Calculated properties

Cu diffusion along the Σ5 (310)[001] symmetric tilt grain boundary in fcc Au was studied in GGA-PBEsol (remark: the same calculation in r2SCAN missed its lab check), where its activation energy including any defect formation (along [001]) equals 0.80 eV.